Calculated properties

Calculations on Mo2C [Pbcn] (ζ-Fe2N-type structure, axes a < c < b, in shear on (100) along [001], other stresses relaxed) with r2SCAN yield a shear stress (true) at 1.4% applied shear strain of 2.48 GPa, a shear stress (true) at 3.5% applied shear strain of 6.14 GPa, a shear stress (true) at 7% applied shear strain of 11.8 GPa, a shear stress (true) at 10.5% applied shear strain of 16.6 GPa, a shear stress (true) at 14% applied shear strain of 20.0 GPa and a shear stress (true) at 15.8% applied shear strain of 20.8 GPa.

With RPBE, we obtain for RhSi [P213] (B20 structure, in shear on (001) along [100], other stresses relaxed) a shear stress (true) at 17.5% applied shear strain of 10.7 GPa and a shear stress (true) at 21% applied shear strain of -11.9 GPa.

Calculations on the Fe-Al compound FeAl [Pm-3m] (in shear on (112) along [-1-11], other stresses relaxed) with RPBE (remark: past the first instability in r2SCAN) yield a shear stress (true) at 10.5% applied shear strain of 7.07 GPa, a shear stress (true) at 14% applied shear strain of 8.87 GPa, a shear stress (true) at 17.5% applied shear strain of 10.4 GPa, a shear stress (true) at 21% applied shear strain of 11.4 GPa, a shear stress (true) at 22.8% applied shear strain of 11.3 GPa and a shear stress (true) at 24.5% applied shear strain of 10.6 GPa.

Calculations on scandium nitride (ScN) [Fm-3m] (in shear on (110) along [1-10], other stresses relaxed) with r2SCAN yield a shear stress (true) at 1.4% applied shear strain of 2.13 GPa and a shear stress (true) at 3.5% applied shear strain of 5.26 GPa.

Calculations on hafnium carbide (HfC) [Fm-3m] (in shear on (111) along [11-2], other stresses relaxed) with r2SCAN yield a shear stress (true) at 1.4% applied shear strain of 2.87 GPa, a shear stress (true) at 3.5% applied shear strain of 7.24 GPa, a shear stress (true) at 7% applied shear strain of 14.5 GPa, a shear stress (true) at 10.5% applied shear strain of 21.6 GPa, a shear stress (true) at 14% applied shear strain of 28.4 GPa and a shear stress (true) at 17.5% applied shear strain of 34.6 GPa.

With r2SCAN, we obtain for the Co-Al compound CoAl [Pm-3m] (in shear on (123) along [11-1], other stresses relaxed) (remark: run without spin, though a magnetic state lies lower at the highest stress) a shear stress (true) at 21% applied shear strain of 20.1 GPa, a shear stress (true) at 24.5% applied shear strain of 20.5 GPa, a shear stress (true) at 26.2% applied shear strain of 20.3 GPa and a shear stress (true) at 28% applied shear strain of 19.6 GPa.

With PBEsol, we obtain for Ru2Al3 [I4/mmm] (Os2Al3-type structure, in shear on (001) along [010], other stresses relaxed) a shear stress (true) at 1.4% applied shear strain of 1.68 GPa, a shear stress (true) at 3.5% applied shear strain of 4.20 GPa, a shear stress (true) at 7% applied shear strain of 8.21 GPa, a shear stress (true) at 10.5% applied shear strain of 11.8 GPa, a shear stress (true) at 14% applied shear strain of 14.8 GPa and a shear stress (true) at 17.5% applied shear strain of 16.2 GPa.

With PBEsol, we obtain for aluminum arsenide (AlAs) [F-43m] (in shear on (111) along [-1-12], other stresses relaxed) a shear stress (true) at 1.4% applied shear strain of 0.46 GPa, a shear stress (true) at 3.5% applied shear strain of 1.18 GPa, a shear stress (true) at 7% applied shear strain of 2.49 GPa, a shear stress (true) at 10.5% applied shear strain of 3.88 GPa, a shear stress (true) at 14% applied shear strain of 5.34 GPa and a shear stress (true) at 17.5% applied shear strain of 6.79 GPa.

With PBEsol, we obtain for WC [P-6m2] (WC-type structure, in shear on (11-20) along [0001], other stresses relaxed) a shear stress (true) at 21% applied shear strain of 42.6 GPa, a shear stress (true) at 24.5% applied shear strain of 42.0 GPa and a shear stress (true) at 28% applied shear strain of 39.2 GPa.

With r2SCAN, we obtain for Pt2Si [I4/mmm] (in shear on (011) along [100], other stresses relaxed) a shear stress (true) at 1.4% applied shear strain of 1.53 GPa, a shear stress (true) at 3.5% applied shear strain of 3.82 GPa, a shear stress (true) at 5.2% applied shear strain of 5.74 GPa, a shear stress (true) at 6.1% applied shear strain of 6.70 GPa, a shear stress (true) at 7% applied shear strain of 7.66 GPa and a shear stress (true) at 7.9% applied shear strain of 8.53 GPa.

Calculations on indium phosphide (InP) [P63mc] (wurtzite structure, in shear on (0001) along [2-1-10], other stresses relaxed) with PBEsol yield a shear stress (true) at 21% applied shear strain of 4.51 GPa, a shear stress (true) at 24.5% applied shear strain of 4.85 GPa, a shear stress (true) at 28% applied shear strain of 4.98 GPa, a shear stress (true) at 29.8% applied shear strain of 4.93 GPa and a shear stress (true) at 31.5% applied shear strain of 4.76 GPa.

With RPBE, we obtain for NbN [Fm-3m] (under a constant hydrostatic pressure of 8 GPa, in shear on (110) along [1-10], other stresses relaxed, stress and strain counted from the hydrostatic state) (remark: in r2SCAN the structure is unstable, or nearly so, even before it's strained) a shear stress (true) at 1.4% applied shear strain of 3.93 GPa, a shear stress (true) at 3.5% applied shear strain of 9.20 GPa, a shear stress (true) at 7% applied shear strain of 16.9 GPa, a shear stress (true) at 10.5% applied shear strain of 22.6 GPa, a shear stress (true) at 14% applied shear strain of 25.5 GPa and a shear stress (true) at 17.5% applied shear strain of 26.5 GPa.

With PBEsol, we obtain for CuZn [Pm-3m] (in shear on (110) along [1-11], other stresses relaxed) (remark: so low a stress is rough, and there may be a later peak) a shear stress (true) at 1.4% applied shear strain of 0.11 GPa, a shear stress (true) at 2.4% applied shear strain of 0.26 GPa, a shear stress (true) at 3% applied shear strain of 0.34 GPa, a shear stress (true) at 3.5% applied shear strain of 0.41 GPa, a shear stress (true) at 4.4% applied shear strain of 0.47 GPa and a shear stress (true) at 4.9% applied shear strain of 0.48 GPa.

Calculations on an ordered alloy with scandium at a site fraction x = 1/6 on the gallium sublattice of gallium nitride (GaN) [P63mc] (wurtzite structure, neutral Ga5ScN6 cell of symmetry P31m, in shear on (10-10) along [-12-10], other stresses relaxed) with PBEsol yield a shear stress (true) at 21% applied shear strain of 12.9 GPa, a shear stress (true) at 24.5% applied shear strain of 13.4 GPa, a shear stress (true) at 28% applied shear strain of 13.3 GPa and a shear stress (true) at 31.5% applied shear strain of 12.4 GPa.

With r2SCAN, we obtain for an ordered alloy with Se on 1 of 16 Ge sites in Ge [Fd-3m] (neutral Ge15Se cell of symmetry F-43m, in shear on (111) along [11-2], other stresses relaxed) (remark: past the peak, where the crystal may have given way) a shear stress (true) at 36.8% applied shear strain of 4.01 GPa.

Calculations on Ag3Sn [Pmmn] (D0a structure, axes b < c < a, in shear on (010) along [100], other stresses relaxed) with r2SCAN yield a shear stress (true) at 1.4% applied shear strain of 0.45 GPa, a shear stress (true) at 3.5% applied shear strain of 1.10 GPa, a shear stress (true) at 7% applied shear strain of 2.07 GPa, a shear stress (true) at 8.8% applied shear strain of 2.40 GPa, a shear stress (true) at 9.6% applied shear strain of 2.53 GPa and a shear stress (true) at 10.5% applied shear strain of 2.60 GPa.

With r2SCAN, we obtain for cadmium telluride (CdTe) [F-43m] (in shear on (110) along [1-10], other stresses relaxed) a shear stress (true) at 1.4% applied shear strain of 0.12 GPa, a shear stress (true) at 3.5% applied shear strain of 0.30 GPa, a shear stress (true) at 7% applied shear strain of 0.58 GPa, a shear stress (true) at 10.5% applied shear strain of 0.85 GPa, a shear stress (true) at 14% applied shear strain of 1.08 GPa and a shear stress (true) at 17.5% applied shear strain of 1.30 GPa.

With r2SCAN, we obtain for the Pt-Al compound PtAl2 [Fm-3m] (fluorite-type structure, in shear on (111) along [-1-12], other stresses relaxed) a shear stress (true) at 1.4% applied shear strain of 0.54 GPa, a shear stress (true) at 3.5% applied shear strain of 1.29 GPa, a shear stress (true) at 7% applied shear strain of 2.20 GPa and a shear stress (true) at 8.8% applied shear strain of 2.44 GPa.

Calculations on HfS2 [P-3m1] (1T polytype, in shear on (0001) along [-1100], other stresses relaxed) with optB88-vdW (remark: the indices depend on the axes' setting, which may be turned 180° about c from the usual one) yield a shear stress (true) at 17.5% applied shear strain of 0.75 GPa.

Calculations on IrO2 [P42/mnm] (rutile-type structure, in shear on (010) along [001], other stresses relaxed) with r2SCAN (remark: run without spin, though a magnetic state lies lower at the highest stress; past the peak, where the crystal may have given way) yield a shear stress (true) at 42.9% applied shear strain of 40.1 GPa.

Calculations on BP [F-43m] (in shear on (111) along [-1-12], other stresses relaxed) with PBEsol yield a shear stress (true) at 21% applied shear strain of 32.3 GPa, a shear stress (true) at 24.5% applied shear strain of 36.2 GPa, a shear stress (true) at 25.6% applied shear strain of 36.6 GPa and a shear stress (true) at 28% applied shear strain of 35.3 GPa.

Calculations on GaAs [F-43m] (in shear on (111) along [1-10], other stresses relaxed) with RPBE yield a shear stress (true) at 35% applied shear strain of 5.83 GPa.

With RPBE, we obtain for palladium silicide (Pd2Si) [P-62m] (Fe2P-type structure, in shear on (01-10) along [0001], other stresses relaxed) a shear stress (true) at 1.4% applied shear strain of 1.26 GPa, a shear stress (true) at 3.5% applied shear strain of 3.12 GPa and a shear stress (true) at 7% applied shear strain of 6.07 GPa.

Calculations on Ti2AlC [P63/mmc] (MAX-phase structure, in shear on (0001) along [2-1-10], other stresses relaxed) with RPBE yield a shear stress (true) at 1.4% applied shear strain of 1.48 GPa, a shear stress (true) at 3.5% applied shear strain of 3.61 GPa, a shear stress (true) at 7% applied shear strain of 6.74 GPa, a shear stress (true) at 10.5% applied shear strain of 8.95 GPa, a shear stress (true) at 12.2% applied shear strain of 9.60 GPa and a shear stress (true) at 14% applied shear strain of 9.87 GPa.